formula & system & theory & remark & result \\
\hline
gaseous Al(MeCp)Me⁻ & singlet, rearranged, anion of: methyl(methylcyclopentadienyl)aluminium & ωB97X-D3(BJ) & - & Hirshfeld atomic charge of Al 0.00 e \\
gaseous AlCl3(NHMe2)⁺ & doublet, in loosely held pieces, cation of: trichloro(dimethylamine)aluminium & ωB97X-D3(BJ) & - & Hirshfeld atomic charge of Al 0.58 e; least positive chlorine partial atomic charge (Hirshfeld) -0.16 e; most positive Cl net atomic charge by Hirshfeld partitioning -0.12 e; Hirshfeld spin population ρ$_{spin}$(Al) 0.00; Hirshfeld atomic spin population of each Cl 0.00 \\
gaseous AlMe2(NH2)⁻ & doublet, anion of: amidodimethylaluminium & ωB97X-D3(BJ) & more diffuse functions might bind the anion more; the ion is at best metastable & Hirshfeld atomic charge of Al 0.03 e; charge per CH3 ligand (Hirshfeld) -0.35 e; Hirshfeld group charge q(NH2) of the amido ligand -0.33 e; Hirshfeld spin population ρ$_{spin}$(Al) 0.73; Hirshfeld N$_{α}$ − N$_{β}$ for each methyl ligand 0.1; Hirshfeld-integrated spin density on the amide (NH2) ligand 0.08 \\
gaseous AlCl(NiPr2)⁻ & singlet, anion of: chloro(diisopropylamido)aluminium & ωB97X-D3(BJ) & - & Hirshfeld atomic charge of Al -0.11 e; Hirshfeld atomic charge of Cl -0.39 e; Hirshfeld charge on the diisopropylamido ligand -0.49 e \\
gaseous Al(OEt)3⁺ & doublet, cation of: triethoxoaluminium & ωB97X-D3(BJ) & - & Hirshfeld atomic charge of Al 0.77 e; least positive Hirshfeld charge on one ethoxo ligand -0.12 e; most positive Hirshfeld charge on one ethoxo ligand 0.45 e; Hirshfeld spin population ρ$_{spin}$(Al) 0.01; lowest Hirshfeld spin population on one ethoxo ligand 0.02; highest Hirshfeld spin population on one ethoxo ligand 0.93 \\
gaseous AlMe2(CH2tBu) & name: dimethyl(neopentyl)aluminium & ωB97X-D3(BJ) & - & Hirshfeld atomic charge of Al 0.57 e; charge per CH3 ligand (Hirshfeld) -0.20 e; Hirshfeld charge on the neopentyl ligand -0.17 e \\
gaseous AlH(NHMe) & name: hydrido(methylamido)aluminium & ωB97X-D3(BJ) & - & Hirshfeld atomic charge of Al 0.34 e; Hirshfeld atomic charge of the terminal H on the Al centre -0.15 e; Hirshfeld charge on the methylamido ligand -0.18 e; Hirshfeld spin population ρ$_{spin}$(Al) 0.83; Hirshfeld spin population on the terminal H atom bonded to the central Al 0.10; Hirshfeld spin population on the methylamido ligand 0.06 \\
gaseous AlH(OMe) & name: hydrido(methoxo)aluminium & ωB97X-D3(BJ) & - & Hirshfeld atomic charge of Al 0.40 e; Hirshfeld atomic charge of the terminal H on the Al centre -0.14 e; Hirshfeld charge on the methoxy ligand -0.25 e; Hirshfeld spin population ρ$_{spin}$(Al) 0.79; Hirshfeld spin population on the terminal H atom bonded to the central Al 0.13; Hirshfeld spin population on the methoxy ligand 0.08 \\
gaseous AlCpMe2⁺ & doublet, cation of: (cyclopentadienyl)dimethylaluminium & ωB97X-D3(BJ) & - & Hirshfeld atomic charge of Al 0.54 e; total Hirshfeld charge of the cyclopentadienyl group 0.29 e; lowest Hirshfeld charge on a single methyl ligand -0.03 e; highest signed partial charge on one Me ligand (Hirshfeld partitioning) 0.20 e; Hirshfeld spin population ρ$_{spin}$(Al) 0.08; Cp spin population (Hirshfeld) 0.12 \\
gaseous AlMePh⁺ & singlet, cation of: methyl(phenyl)aluminium & ωB97X-D3(BJ) & - & Hirshfeld atomic charge of Al 0.91 e; Hirshfeld charge of the methyl ligand 0.01 e; Hirshfeld charge on the phenyl ligand 0.09 e \\
gaseous Al(OSiH3)⁺ & doublet, cation of: (siloxo)aluminium & ωB97X-D3(BJ) & - & Hirshfeld atomic charge of Al 1.07 e; Hirshfeld charge on the siloxo ligand -0.07 e; Hirshfeld spin population ρ$_{spin}$(Al) 0.93; Hirshfeld spin population on the siloxo ligand 0.07 \\
gaseous AlMe(nBu) & name: butyl(methyl)aluminium & ωB97X-D3(BJ) & - & Hirshfeld atomic charge of Al 0.32 e; Hirshfeld charge of the methyl ligand -0.20 e; Hirshfeld charge on the butyl ligand -0.12 e; Hirshfeld spin population ρ$_{spin}$(Al) 0.77; sum of Hirshfeld atomic spin populations over the methyl ligand 0.10; Hirshfeld spin population on the butyl ligand 0.13 \\
gaseous AlMe3(CO)⁻ & doublet, anion of: carbonyltrimethylaluminium & ωB97X-D3(BJ) & - & Hirshfeld atomic charge of Al 0.40 e; charge per CH3 ligand (Hirshfeld) -0.32 e; Hirshfeld charge on the CO ligand -0.44 e; Hirshfeld spin population ρ$_{spin}$(Al) 0.12; Hirshfeld N$_{α}$ − N$_{β}$ for each methyl ligand 0.01; Hirshfeld spin population on the carbonyl ligand 0.84 \\
gaseous AlF2Cl⁻ & doublet, anion of: chlorodifluoroaluminium & ωB97X-D3(BJ) & - & Hirshfeld atomic charge of Al 0.16 e; Hirshfeld partial charge on each fluorine atom -0.38 e; Hirshfeld atomic charge of Cl -0.39 e; Hirshfeld spin population ρ$_{spin}$(Al) 0.82; Hirshfeld atomic spin population of each F 0.05; Hirshfeld spin population ρ$_{spin}$(Cl) 0.08 \\
gaseous AlCl2(NiPr2) & name: dichloro(diisopropylamido)aluminium & ωB97X-D3(BJ) & - & Hirshfeld atomic charge of Al 0.53 e; Hirshfeld partial charge on each chlorine atom -0.20 e; Hirshfeld charge on the diisopropylamido ligand -0.13 e \\
gaseous AlMe2(StBu)⁺ & doublet, cation of: (tert-butanethiolato)dimethylaluminium & ωB97X-D3(BJ) & - & Hirshfeld atomic charge of Al 0.59 e; charge per CH3 ligand (Hirshfeld) -0.09 e; Hirshfeld charge on the tert-butanethiolato ligand 0.59 e; Hirshfeld spin population ρ$_{spin}$(Al) 0.03; Hirshfeld N$_{α}$ − N$_{β}$ for each methyl ligand 0.02; Hirshfeld spin population on the tert-butanethiolato ligand 0.93 \\